DFT results

According to rev-vdW-DF2, CH<sub>2</sub>COH on the (111) surface of rhodium has a shortest adsorbate-to-substrate C–Rh bond distance of 2.07 Å, a carbon–hydrogen bond length in the adsorbate of 1.10 Å, a d_C–C of the adsorbed species of 1.48 Å, a carbon–oxygen bond length in the adsorbate of 1.36 Å and an oxygen–hydrogen bond length in the adsorbate of 0.99 Å.